First-principles data

We ran anisotropic Eliashberg theory in r²SCAN on orthorhombic Sc4CO [Imma] and found that its r2SCAN superconducting critical temperature from the anisotropic Eliashberg equations with any spin–orbit coupling (SOC) correction applied is 0.1 K.
When orthorhombic NbNiSi [Pnma] (spin-orbit: if heavy) is calculated with anisotropic Eliashberg theory in r²SCAN, the r2SCAN superconducting critical temperature from the anisotropic Eliashberg equations with any spin–orbit coupling (SOC) correction applied is 1.4 K.
When rock-salt LaO [Fm-3m] is calculated with anisotropic Eliashberg theory in r²SCAN, the r2SCAN superconducting critical temperature from the anisotropic Eliashberg equations with any spin–orbit coupling (SOC) correction applied is 12.6 K.
When cubic Ti3ON3 [I-43m] is calculated with anisotropic Eliashberg theory in r²SCAN, the r2SCAN superconducting critical temperature from the anisotropic Eliashberg equations with any spin–orbit coupling (SOC) correction applied is 3.4 K.
When tetragonal SrRuB [P4/nmm] is calculated with anisotropic Eliashberg theory in r²SCAN, the r2SCAN superconducting critical temperature from the anisotropic Eliashberg equations with any spin–orbit coupling (SOC) correction applied is 0.8 K.
We ran anisotropic Eliashberg theory in r²SCAN on tetragonal Sr2Pd4P3 [I-4m2] and found that its r2SCAN superconducting critical temperature from the anisotropic Eliashberg equations with any spin–orbit coupling (SOC) correction applied is 0.2 K.
We ran anisotropic Eliashberg theory in r²SCAN on rhombohedral Ti2Mo3 [R-3m] (spin-orbit: if heavy) and found that its r2SCAN superconducting critical temperature from the anisotropic Eliashberg equations with any spin–orbit coupling (SOC) correction applied is 2.5 K.
When tetragonal Nb2S [P4/nmm] (spin-orbit: if heavy) is calculated with anisotropic Eliashberg theory in r²SCAN, the r2SCAN superconducting critical temperature from the anisotropic Eliashberg equations with any spin–orbit coupling (SOC) correction applied is 11.0 K.
When Ru6Ga5Ge [Cmmm] is calculated with anisotropic Eliashberg theory in r²SCAN, the r2SCAN superconducting critical temperature from the anisotropic Eliashberg equations with any spin–orbit coupling (SOC) correction applied is 7.7 K.
We ran anisotropic Eliashberg theory in r²SCAN on tetragonal ScMgMo [P4/nmm] and found that its r2SCAN superconducting critical temperature from the anisotropic Eliashberg equations with any spin–orbit coupling (SOC) correction applied is 0.1 K.
When Y3Se2S2 [C2/m] is calculated with anisotropic Eliashberg theory in r²SCAN, the r2SCAN superconducting critical temperature from the anisotropic Eliashberg equations with any spin–orbit coupling (SOC) correction applied is 0.0 K.
When orthorhombic Mg7In5 [Cmmm] (spin-orbit: if heavy) is calculated with anisotropic Eliashberg theory in r²SCAN, the r2SCAN superconducting critical temperature from the anisotropic Eliashberg equations with any spin–orbit coupling (SOC) correction applied is 0.3 K.
When Y2ZrN3 [C2/m] (spin-orbit: if heavy) is calculated with anisotropic Eliashberg theory in r²SCAN, the r2SCAN superconducting critical temperature from the anisotropic Eliashberg equations with any spin–orbit coupling (SOC) correction applied is 0.5 K.
When orthorhombic ZrGeSi [Cmcm] (spin-orbit: if heavy) is calculated with anisotropic Eliashberg theory in r²SCAN, the r2SCAN superconducting critical temperature from the anisotropic Eliashberg equations with any spin–orbit coupling (SOC) correction applied is 0.0 K.
When orthorhombic Y2AlS [Cmcm] is calculated with anisotropic Eliashberg theory in r²SCAN, the r2SCAN superconducting critical temperature from the anisotropic Eliashberg equations with any spin–orbit coupling (SOC) correction applied is 0.7 K.
When tetragonal Y4CdIn3 [P4/mmm] is calculated with anisotropic Eliashberg theory in r²SCAN, the r2SCAN superconducting critical temperature from the anisotropic Eliashberg equations with any spin–orbit coupling (SOC) correction applied is 0.0 K.
When tetragonal Zr2Ni2Pd [P4/mbm] is calculated with anisotropic Eliashberg theory in r²SCAN, the r2SCAN superconducting critical temperature from the anisotropic Eliashberg equations with any spin–orbit coupling (SOC) correction applied is 0.4 K.
When monoclinic BaZnIn [C2/m] is calculated with anisotropic Eliashberg theory in r²SCAN, the r2SCAN superconducting critical temperature from the anisotropic Eliashberg equations with any spin–orbit coupling (SOC) correction applied is 5.4 K.
When cubic PdSi [P2_13] is calculated with anisotropic Eliashberg theory in r²SCAN, the r2SCAN superconducting critical temperature from the anisotropic Eliashberg equations with any spin–orbit coupling (SOC) correction applied is 0.1 K.
We ran anisotropic Eliashberg theory in r²SCAN on tetragonal LiZr3In4 [I4/mmm] (spin-orbit: if heavy) and found that its r2SCAN superconducting critical temperature from the anisotropic Eliashberg equations with any spin–orbit coupling (SOC) correction applied is 0.0 K.
We ran anisotropic Eliashberg theory in r²SCAN on YMg2In3 [Pmmm] (spin-orbit: if heavy) and found that its r2SCAN superconducting critical temperature from the anisotropic Eliashberg equations with any spin–orbit coupling (SOC) correction applied is 1.6 K.
When TmPdAl [Pnma] is calculated with anisotropic Eliashberg theory in r²SCAN, the r2SCAN superconducting critical temperature from the anisotropic Eliashberg equations with any spin–orbit coupling (SOC) correction applied is 0.0 K.
We ran anisotropic Eliashberg theory in r²SCAN on rhombohedral Ti8C3N4 [R-3m] (spin-orbit: if heavy) and found that its r2SCAN superconducting critical temperature from the anisotropic Eliashberg equations with any spin–orbit coupling (SOC) correction applied is 0.0 K.
We ran anisotropic Eliashberg theory in r²SCAN on orthorhombic Nb7Mo2 [Immm] and found that its r2SCAN superconducting critical temperature from the anisotropic Eliashberg equations with any spin–orbit coupling (SOC) correction applied is 11.1 K.